W at the bcc Mo Σ5 (310)[001] symmetric tilt GB, 1 solute atom per 0.78 nm²; DFT-PBEsol (remark: the same calculation in r2SCAN missed its lab check); E_seg,min (from a bulk Mo substitutional site, negative if bound) 0.02 eV
adsorbate-free (111) surface of CoSi₂ with Si/Co/Si as its top three atomic layers, Zr atom (bonded to 4 N, and to 3 Co of the surface) of intact adsorbed Zr(NMe2)4, coverage = 0.91/nm2; PBEsol ΔSCF on r2SCAN+rVV10 geometries (remark: not checked against measurements; less sure for a transition metal in a compound); core-level Zr 3d5/2 binding-energy shift (relative to Zr bonded to 4 N in gaseous Zr(NMe2)4, after adding the adsorbate-free surface's work function) 0.57 eV
O vacancy near the interface of amorphous Al₂O₃ on bixbyite In₂O₃(001), 4.8 Å into the bixbyite In2O3 from interface 2, total charge +1, reaction: H in the O vacancy → the vacancy + H on a nearby anion; hybrid DFT (HSE06) (remark: one path at one site in one model; not checked against measurements); barrier for the forward reaction 1.52 eV; reverse energy barrier 0.96 eV; ΔE_rxn 0.56 eV
amorphous SiO₂ with 4.1 OH per 100 Å² of surface, reaction [C2H3O2]* + Hf(NEtMe)4 → NEtMe* + [C2H3O2]Hf(NEtMe)3 (Hf(NEtMe)4 = tetrakis(ethylmethylamido)hafnium) at a full inhibitor layer of acetic acid (bound by AcOH + OH* → C2H3O2* + H2O; 3.4 per nm²), less one molecule per cell,, 1.45 nm² periodic slab model; optB88-vdW//r2SCAN+rVV10 (remark: not checked against measurements; from a constrained structure, not a true saddle; one patch of a glass that a learned potential made; the slab has a lower form); ETS relative to the separated reactants -0.66 eV; transition-state energy relative to the adsorbed state 0.56 eV
Fd-3m germanium host with antimony impurities at 3.12% occupancy of the Ge site (1.4×10²¹ cm⁻³), periodic arrangement of neutral dopant atoms, undoped bulk r2SCAN cell dimensions, without spin-orbit coupling, E_CBM evaluated at L; HSE06 on r2SCAN geometries (remark: not checked against measurements); rms electron–impurity matrix element times supercell volume at momentum transfer 1.11 Å⁻¹, 0.03 eV from the band edge 12 eV Å³
perovskite modification of BaTiO₃, (001) film at +1% biaxial strain, space group Amm2; DFT (LDA) (remark: not checked against measurements); total-energy difference (strained minus stress-free cell) 5.8 meV per formula unit; avg. in-plane stress (tensile +, compressive −) 1.6 GPa
gas-phase reaction SiCl(CH3)3 + Si(OH)(OSiH3)3 → Si(OH)(CH3)3 + SiCl(OSiH3)3, second reactant: a molecular model of a lone silanol; surface modeled: silica; transition-state theory with Eckart tunneling on r2SCAN-D4//ωB97X-D3(BJ) (remark: not checked against measurements; a lower saddle may exist); log10(k∞/cm³ molecule⁻¹ s⁻¹) at 100 °C -31.6; log10(k∞/cm³ molecule⁻¹ s⁻¹) at 200 °C -28.5; log10(k∞/cm³ molecule⁻¹ s⁻¹) at 300 °C -26.5; log10(k∞/cm³ molecule⁻¹ s⁻¹) at 400 °C -25.1
unimolecular gas-phase decomposition of CF₃COF to CF₃ + FCO, parent molecule: trifluoroacetyl fluoride; ωB97M-V//ωB97X-D3(BJ) (remark: not checked against measurements); dissociation energy at 0 K 3.90 eV